Computed values

Q: What does HSE give for monoclinic (P21/c) ZrO2 with La on 3.12% and Gd on 3.12% of cation sites and compensating vacancies on 1.56% of O sites (zero stress, one Zr30LaGdO63 special quasirandom structure (SQS))?
A: The direction-averaged clamped-strain static permittivity is 19.8, the lowest eigenvalue of the clamped static dielectric tensor is 17.0, the intermediate principal value of the clamped static dielectric tensor is 20.7 and the maximum principal static dielectric constant, strain-clamped is 21.8.